Simulation summary

compound; space group; case; experiment; functional; result
CaPbHf2O6; Amm2; under 5 GPa; -; DFT-r2SCAN; "a 4.080 Å; lattice parameter b 7.984 Å; c-axis lattice parameter 8.031 Å; density ρ 8.889 g/cm³; avg. NN distance rNN 2.123 Å; minimum first-shell coordination distance d_min of Hf 2.010 Å"
GdAgS2; R3m; (0001) plane strained biaxially by -2.4%; -; DFT-PBE; "a 4.316 Å; c-axis lattice parameter 19.78 Å; density ρ 5.140 g/cm³; avg. NN distance rNN 2.553 Å; minimum first-shell coordination distance d_min of Ag 2.501 Å; longest Ag–neighbour distance in the first coordination sphere 2.885 Å"
In2Ga6Se5S3; P3m1; (0001) plane strained biaxially by -0.75%; -; r²SCAN+D3(BJ); "a 3.719 Å; density ρ 4.882 g/cm³; avg. NN distance rNN 2.449 Å; minimum first-shell coordination distance d_min of Ga 2.370 Å; longest Ga–neighbour distance in the first coordination sphere 2.610 Å; (0001) out-of-plane strain 0.374 %"
TiZr2NbSi4; Pmm2; -; -; DFT-PBEsol; "a 3.718 Å; lattice parameter b 7.645 Å; c-axis lattice parameter 4.560 Å; density ρ 5.580 g/cm³; avg. NN distance rNN 2.662 Å"
GeSiCSn; P3m1; -; -; DFT-r2SCAN; "a 3.702 Å; c-axis lattice parameter 18.73 Å; density ρ 5.187 g/cm³; avg. NN distance rNN 2.179 Å"
GeSi2O6; C222; uniaxial [100] strain of +1%; -; DFT-PBE; "a 5.249 Å; lattice parameter b 9.127 Å; c-axis lattice parameter 5.693 Å; density ρ 2.737 g/cm³; avg. NN distance rNN 1.649 Å; strain averaged over the two transverse directions -0.354 %"
In2GaAlS5O; Cm; uniaxial [010] strain of -2.4%; -; DFT-r2SCAN; "a 15.63 Å; lattice parameter b 3.498 Å; c-axis lattice parameter 7.186 Å; density ρ 4.385 g/cm³; avg. NN distance rNN 2.264 Å; minimum first-shell coordination distance d_min of S 2.241 Å"
ZnSe; R3m; (0001) plane strained biaxially by +1%; unstrained ZnSe (F-43m): density = 5.266 g/cm³; DFT-PBEsol; "a 4.024 Å; c-axis lattice parameter 58.31 Å; density ρ 5.276 g/cm³; avg. NN distance rNN 2.446 Å; minimum first-shell coordination distance d_min of Se 2.443 Å; longest Se–neighbour distance in the first coordination sphere 2.456 Å"